slab model of the tetragonal Hf0.5Zr0.5O2 (001) surface (P42/nmc, free-standing, 6 cation layers), planes indexed in a 3.6 × 3.6 × 5.2 Å lattice, alternating hafnium and zirconium planes, oxygen adatoms bound as peroxide at 1 per 26 Å² on each face / one-shot HSE06 on r²SCAN+rVV10 orbitals and geometries (remark: this method missed its lab check; the k-mesh can miss a band edge) / depth of the bulk valence band maximum below the average of the two surface vacuum levels: 8.92 eV
unsupported 5-cation-layer ZrO2 (111) slab cleaved from the centrosymmetric orthorhombic Pbcn phase, indices referred to a 5.0 × 5.6 × 5.2 Å cell, in-plane lattice parameters optimized, as-cut areas used, clean surfaces / r²SCAN+rVV10 (remark: not checked against measurements; the Pbcn crystal isn't quite a minimum; the film left that phase as it relaxed, and what it became depends on the search; the k-mesh can miss a band edge) / E_vac − E_VBM averaged over both surfaces: 7.16 eV / E_vac − E_CBM averaged over both faces: 2.71 eV / computed band gap (counting any surface states): 4.5 eV
unsupported (100) nanosheet comprising 6 cationic layers of antipolar Pbca-HfO2, 10.0 × 5.2 × 5.0 Å cell setting, +1.5% equibiaxial strain, adsorbate-free / r²SCAN+rVV10 (remark: the same calculation in HSE06 missed its lab check; it may have no barrier to the lower form; only metastable; the k-mesh can miss a band edge) / depth of the bulk valence band maximum below the average of the two surface vacuum levels: 8.07 eV